With PBE+U, we obtain for Be4CrO5 [P42/mmc] a formation enthalpy of -2.8 eV/atom. Calculations on UOBr [P4/nmm, #129] with r2SCAN+rVV10 yield a largest local moment of 2.34 Bohr magnetons, a volume magnetization μ0M of 0.00 T and an energy gain of the FM state over the most stable alternative spin configuration of -8 meV per magnetic atom.